We ran DFT-PBEsol on PdNiPt10 [#8] and found that its density of states within about 0.4 eV of the Fermi level is 1.618 states/eV per atom, its spin polarisation near the Fermi level is -13.42 % and its largest spin moment on one atom is 0.851 μB. When RuNbSc [#47] is calculated with DFT-PBEsol, the density of states within about 0.4 eV of the Fermi level is 0.796 states/eV per atom. We ran WC on ZrB12 [#225] and found that its density of states within about 0.4 eV of the Fermi level is 0.101 states/eV per atom. When Ni4YSi6 [#121] is calculated with DFT-HSE06, the density of states within about 0.4 eV of the Fermi level is 0.275 states/eV per atom. We ran r2SCAN+rVV10 on Sc3TeS2 [#164] and found that its density of states within about 0.4 eV of the Fermi level is 0.566 states/eV per atom. We ran vdW-DF3-opt2 on SnSTe [#216] and found that its density of states within about 0.4 eV of the Fermi level is 0.349 states/eV per atom. When Zr2SnTiTe8 [C2/m] (+3% biaxial strain in the (001) plane, other dimensions held) is calculated with r2SCAN+D3(BJ), the density of states within about 0.4 eV of the Fermi level is 0.395 states/eV per atom and the mean in-plane stress, positive in tension is 2.272 GPa. When Zn2Au2Pb3P4 [#164] (+1.2% shear deformation between [11-20] and [0001]) is calculated with WC, the density of states within about 0.4 eV of the Fermi level is 0.199 states/eV per atom.